Simulation summary

- rhombohedral VBO<sub>3</sub> in R-3c, #167, using the CrBO<sub>3</sub> cell parameters: MACE-MPA-0 (machine-learned potential) lowest optical phonon frequency at Γ (imaginary shown as negative) 194.8 cm-1
- tetragonal Pt<sub>7</sub>Co<sub>6</sub>Fe in P4/mmm, #123: EAM (force field) lowest optical phonon frequency at Γ (imaginary shown as negative) 31.13 cm-1
- trigonal WSSe in P-3m1, #164, (0001)-plane biaxial strain: -1.5%: PBE+D3(BJ) lowest optical phonon frequency at Γ (imaginary shown as negative) 28.89 cm-1, average high-frequency dielectric constant 12.36, long-wavelength refractive index n<sub>∞</sub> averaged over polarisation directions 3.516
- trigonal ZnCdO<sub>2</sub> in P3m1, #156, using the MgZnO<sub>2</sub> cell parameters: LDA lowest optical phonon frequency at Γ (imaginary shown as negative) -29.10 cm-1
- cubic perovskite NbSrO<sub>3</sub> in Pm-3m, #221, uniaxially strained by -1% along [110]: PET-OMAD-S (machine-learned potential) lowest optical phonon frequency at Γ (imaginary shown as negative) 70.14 cm-1
- wurtzite MgO in P6<sub>3</sub>mc, #186, (11-20)-plane biaxial strain: -1.5%: rigid-ion Morse (force field) lowest optical phonon frequency at Γ (imaginary shown as negative) 161.4 cm-1
- hexagonal close-packed Rh, pressure: 6 GPa: GGA-PBEsol lowest optical phonon frequency at Γ (imaginary shown as negative) 164.7 cm-1
- tetragonal SrRbBr<sub>2</sub>I in P4/mmm, #123: PBE+D3(BJ) lowest optical phonon frequency at Γ (imaginary shown as negative) -36.64 cm-1
- AlYLu2O6 in R32: MACE-MPA-0 (machine-learned potential) lowest optical phonon frequency at Γ (imaginary shown as negative) -169.0 cm-1
- trigonal Co<sub>2</sub>Ag in P-3m1, #164, using the RhCo<sub>2</sub> cell parameters: PET-OMat-S (machine-learned potential) lowest optical phonon frequency at Γ (imaginary shown as negative) 95.13 cm-1
- AlB4N3As2 in Cm: GFN1-xTB (tight binding) (remark: doubtful: it relaxed to a cell whose proportions differ from the given one's by over 8%) lowest optical phonon frequency at Γ (imaginary shown as negative) -173.0 cm-1
- orthorhombic Al<sub>2</sub>MgO<sub>4</sub> in Imma, #74: GGA-PBE lowest optical phonon frequency at Γ (imaginary shown as negative) 222.1 cm-1